At the DFT-PBEsol level, Rb₃ZnCl₅ (#140) shows a heat of formation of -1.76 eV per atom.
At the DFT (LDA) level, GdB6 (Pm-3m) (remark: doubtful) shows a DOS near E_F (about ±0.2 eV) of 0.118 states/eV per atom and a degree of spin polarisation around E_F of 7.78 %.
At the DFT (LDA) level, Na₂Bi₂S₃Se (#44) (under uniaxial strain of +0.8% in the [001] direction) shows a strain energy per atom of 0.360 meV/atom and a stress along the uniaxial loading direction (positive for tension) of 0.614 GPa.
According to PET-OMAD-S (machine-learned potential), ordered Bi₂Se₀.₇₅S₀.₂₅ (#156) has a bulk modulus B_0 of 46 GPa.
At the DFT (r2SCAN) level, In2PAs (Pmn21) shows an a of 4.249 Å, a b-axis length of 8.503 Å, a c of 5.996 Å, a D_calc of 5.144 g cm⁻³ and a ⟨d_NN⟩ of 2.578 Å.
At the rigid-ion Morse (force field) level, NiZrO₃ (#148) (remark: without LO-TO splitting) shows a top zone-centre optical mode of 789 cm^-1.
At the DFT-PBE level, fcc Ni (FM spin arrangement) shows a magnetic moment of 0.66 Bohr magnetons per atom. When Ni (Fm-3m) is measured, the saturation moment per atom is 0.6 μB (bulk value).
At the PBE+U level, Li₄VReO₆ (#15) shows an atomic volume of 9.3 Å³/atom.
According to DFT-PBE, ordered Ga₀.₅Al₀.₅Bi (#156) (at the lattice parameters of GaAlSb₂) has a lowest zone-center optical phonon frequency (negative if imaginary) of 13.04 cm^-1.
At the PET-OMAD-S (machine-learned potential) level, AuSn (#156) shows a heat of formation of 0.00 eV per atom. In the lab, AuSn (NiAs type, P63/mmc) shows a formation enthalpy of -0.156 eV/atom (298 K).
According to PBE+D3(BJ), Janus SnSSe (#156) ((0001) plane strained biaxially by +1.6%, remaining dimensions unchanged) has a ⟨d_NN⟩ of 2.662 Å, a shortest bond length from Se to its first coordination sphere of 2.717 Å and a distance from Se to its farthest first-shell neighbor of 2.717 Å.
According to GFN1-xTB (tight binding), ordered NbS₁.₅Se₀.₅ (#156) has a lowest zone-center optical phonon frequency (negative if imaginary) of -46.94 cm^-1.